DFT results

Crystal & Space group & Functional & Nearest neighbours (Ge–As) [Å] & Nearest neighbours (Cs–As) [Å] & Nearest neighbours (Cs–Cs) [Å] \\
\hline
Cs$_{5}$GeAs$_{3}$ & Pnma & r2SCAN+rVV10 & 2.36 & 3.54 & 3.73 \\